{"compound": "trigonal lithium gadolinium copper antimonide (LiGdCu2Sb2)", "space_group": "No. 156", "system": "(0001) surface plane", "method": "DFT-r2SCAN", "surface energy [J/m2]": 0.5}